Formula & Case & Functional & Remark & Infrared intensity (per cell, field normal to the surface) [km/mol] \\
\hline
hydroxylated (101) face of α-cristobalite SiO₂ with 4.9 OH nm⁻² present as single silanols & band of the symmetric N-H stretch of NH2 bonded to Hf (one mode per cell) at the reacting site after the step O-HfI3* + NH3 → O-HfI2(NH2)* + HI (earlier: HfI4 binds at O-H and loses I as HI), A_cell = 1.6 nm² & r²SCAN+rVV10 & not checked against measurements; the product may have lower forms & 0.3 \\